Simulation summary

crystal, space group, case, functional, remark, result, experiment
S2Se4TiZr2, "C2/m, #12", (010)-plane biaxial strain: +1.5%, r²SCAN+D3(BJ), -, lowest optical phonon at the zone centre (negative if imaginary) -35.30 cm⁻¹, -
LaNRu2Si2, "I4/mmm, #139", uniaxially strained by -3% along [110], HSE06, -, lowest optical phonon at the zone centre (negative if imaginary) 63.54 cm⁻¹, -
AuCl2HRb4, "P2/m, #10", cell parameters taken from Cs4AuHCl2, r2SCAN, -, lowest optical phonon at the zone centre (negative if imaginary) 16.76 cm⁻¹, -
AlCl7Se, "P1, #1", under 8 GPa, rVV10, -, lowest optical phonon at the zone centre (negative if imaginary) 73.57 cm⁻¹, -
hcp Ru, P63/mmc, -1.5% uniaxial strain along [11-20], PET-OMAD-S (machine-learned potential), -, lowest optical phonon at the zone centre (negative if imaginary) 206.4 cm⁻¹, -
O6Pd2PtRe, "Cmmm, #65", -, PET-OMat-S (machine-learned potential), doubtful: it relaxed to a cell whose proportions differ from the given one's by over 8%, lowest optical phonon at the zone centre (negative if imaginary) 76.46 cm⁻¹, -
Sr5MgS6, C2/m, -, r2SCAN, -, lowest optical phonon at the zone centre (negative if imaginary) 88.55 cm⁻¹; mean electronic relative permittivity 4.428; long-wavelength refractive index (mean over directions) 2.104, -
calcite CaCO3, R-3c, +2.25% biaxial strain in the (10-10) plane, PBEsol, -, lowest optical phonon at the zone centre (negative if imaginary) 101.5 cm⁻¹; mean lattice thermal conductivity at 300 K 3.072 W/(m K); lattice thermal conductivity across the c axis at 300 K 3.108 W/(m K); lattice thermal conductivity along the c axis at 300 K 3.002 W/(m K); mean lattice thermal conductivity at 300 K with a single isotope of each element 3.088 W/(m K), "unstrained CaCO3 (R-3c): thermal conductivity = 4.3 W/(m K) (single crystal, in the basal plane, 273 K), thermal conductivity = 5.52 W/(m K) (along c, 273 K); unstrained CaCO3 (calcite, R-3c): thermal conductivity = 3.57 W/(m K)"
Ga4P2AsSb, P3m1, on the lattice of Al4P2AsSb, PBEsol, -, lowest optical phonon at the zone centre (negative if imaginary) 41.16 cm⁻¹, -
At2Cl2Cs2Pb, "I4/mmm, #139", under 6 GPa, BEEF-vdW, -, lowest optical phonon at the zone centre (negative if imaginary) 20.81 cm⁻¹, -
Ti3Cu2, I4/mmm, at 2 GPa, PET-OMAD-S (machine-learned potential), -, lowest optical phonon at the zone centre (negative if imaginary) 151.4 cm⁻¹, -
Al3Cu2, "P-3m1, #164", -, PET-OMAD-S (machine-learned potential), -, lowest optical phonon at the zone centre (negative if imaginary) 127.8 cm⁻¹, -
Zr4CoPd, P4/mmm, -, r2SCAN, doubtful, lowest optical phonon at the zone centre (negative if imaginary) 76.08 cm⁻¹, -
1T-S2Ti, "P-3m1, #164", sheared by +3.38% between the [11-20] and [1-100] axes, vdW-DF-cx, -, lowest optical phonon at the zone centre (negative if imaginary) 152.6 cm⁻¹, -
Sn4SSe7, P3m1, on the lattice of Pt4SSe7, r²SCAN+D3(BJ), -, lowest optical phonon at the zone centre (negative if imaginary) 35.61 cm⁻¹, -
Sc6AlGaN2, Fm-3m, -, PBEsol, -, lowest optical phonon at the zone centre (negative if imaginary) 105.9 cm⁻¹, -